First-principles data

## chlorine-terminated Si(110) surface, band of the antisymmetric Si-Cl stretch of Cl bonded to Si (2 modes per cell) at the reacting site after the step SiCl2(g) + Cl* → SiCl3* (at a surface Si atom), 1.3 nm² surface cell
r2SCAN+rVV10 results
remark: the product may have lower forms
harmonic wavenumber of the band's lowest mode: 570 cm-1
harmonic wavenumber of the band's highest mode: 574 cm-1